DFT results

Formula & Symmetry & Case & Theory & Remark & Result \\
\hline
monoclinic HfO2 & - & (V_Hf + Nb_Hf) complex & DFT-HSE06 & Nb_Hf–v_Hf(-4) may not be converged; Nb_Hf–v_Hf can rearrange into a lower defect; v_Hf(-4) may not be converged & pair binding energy (positive if bound) for Fermi level at the conduction band minimum -0.75 eV \\
argutite (GeO2) & - & (H_i + N_O) complex & DFT-HSE06 & N_O–H_i(+4) may not be converged & pair binding energy (positive if bound) for N_O (q = +3) + H_i (q = +1) → (N_O–H_i) (q = +4) -0.63 eV \\
GaN & - & (P_N + Mg_Ga) complex & DFT-HSE06 & Mg_Ga–P_N(+5) may not be converged; Mg_Ga–P_N can rearrange into a lower defect & pair binding energy (positive if bound) for Mg_Ga (q = 0) + P_N (q = +1) + 4 h⁺ → (Mg_Ga–P_N) (q = +5) 3.76 eV \\
monoclinic ZrO2 & P21/c, no. 14 & (Mg_Zr + La_Zr) complex & DFT-HSE06 & the host may rearrange around La_Zr–Mg_Zr(0) & pair binding energy (positive if bound) for La_Zr (q = 0) + Mg_Zr (q = 0) → (La_Zr–Mg_Zr) (q = 0) 1.07 eV \\
diamond cubic Si & Fd-3m & Se on Si's site next to a vacancy of Si & DFT-HSE06 & - & pair binding energy (positive if bound) for Se_Si (q = +1) + V_Si (q = 0) → (Se_Si–V_Si) (q = +1) 2.46 eV; pair binding energy (positive if bound) for Se_Si (q = +1) + V_Si (q = -1) → (Se_Si–V_Si) (q = 0) 2.62 eV; pair binding energy (positive if bound) for Se_Si (q = 0) + V_Si (q = -1) → (Se_Si–V_Si) (q = -1) 2.49 eV \\
alpha-quartz SiO2 & P3221 & As on Si's site next to As on Si's site & PBE0 & the host may rearrange around As_Si–As_Si(-2) & pair binding energy (positive if bound) for As_Si (q = -1) + As_Si (q = -1) → (As_Si–As_Si) (q = -2) 0.53 eV \\
beta-Ga2O3 & - & (S_O + F_O) complex & DFT-HSE06 & the host may rearrange around F_O–S_O(+5); F_O–S_O(+5) may not be converged; S_O(+4) may not be converged; the host may rearrange around S_O(+4) & pair binding energy (positive if bound) for Fermi level at the host's own trapped hole's level -0.98 eV \\
zinc-blende SiGe & F-43m, no. 216 & (P_Ge + C_Si) complex, ordered alloy & DFT-HSE06 & C_Si–P_Ge(-1) can rearrange into a lower defect; C_Si(0) can rearrange into a lower defect & pair binding energy (positive if bound) for Fermi level at the conduction band minimum 0.16 eV \\
HfZrO4 & Pc, no. 7 & (Y_Zr + Mg_Hf) complex, ordered alloy & DFT-HSE06 & the host may rearrange around Mg_Hf–Y_Zr(+1); the host may rearrange around Mg_Hf(+1); a lower state of Mg_Hf(+1) may be missing; the host may rearrange around Y_Zr(+1) & pair binding energy (positive if bound) for Fermi level at the host's own trapped hole's level 0.70 eV \\
4H-SiC & - & (O_i + C_Si) complex & DFT-HSE06 & C_Si–O_i(+3) can rearrange into a lower defect; the host may rearrange around C_Si–O_i(+3); C_Si–O_i can rearrange into a lower defect & pair binding energy (positive if bound) for C_Si (q = 0) + O_i (q = +1) + 2 h⁺ → (C_Si–O_i) (q = +3) 1.95 eV \\
sapphire (Al2O3) & - & (La_Al + Hf_Al) complex & DFT-HSE06 & Hf_Al–La_Al(+3) may not be converged & pair binding energy (positive if bound) for Fermi level at the valence band maximum -0.21 eV \\
diamond (C) & - & (Ge_C + B_C) complex & DFT-r2SCAN & - & pair binding energy (positive if bound) for B_C (q = -1) + Ge_C (q = 0) → (B_C–Ge_C) (q = -1) -0.94 eV \\
BN & F-43m, no. 216 & (V_B + C_N) complex & DFT-r2SCAN & C_N–v_B can rearrange into a lower defect & pair binding energy (positive if bound) for C_N (q = 0) + V_B (q = 0) → (C_N–V_B) (q = 0) 1.90 eV; pair binding energy (positive if bound) for C_N (q = -1) + V_B (q = 0) → (C_N–V_B) (q = -1) 0.99 eV; pair binding energy (positive if bound) for C_N (q = -1) + V_B (q = -1) → (C_N–V_B) (q = -2) 0.45 eV \\
GaP & - & (O_P + O_P) complex & DFT-HSE06 & - & pair binding energy (positive if bound) for Fermi level at the valence band maximum 0.00 eV; pair binding energy (positive if bound) for Fermi level at the conduction band minimum 0.26 eV \\
ZnO & - & (N_O + F_O) complex & DFT-r2SCAN & - & pair binding energy (positive if bound) for F_O (q = +1) + N_O (q = 0) → (F_O–N_O) (q = +1) 0.13 eV; pair binding energy (positive if bound) for F_O (q = +1) + N_O (q = -1) → (F_O–N_O) (q = 0) 0.53 eV \\
cubic ZnS & - & (V_Zn + Na_Zn) complex & DFT-HSE06 & the host may rearrange around Na_Zn–v_Zn(0); Na_Zn–v_Zn can rearrange into a lower defect; the host may rearrange around v_Zn(+1) & pair binding energy (positive if bound) for Fermi level at the valence band maximum 1.20 eV \\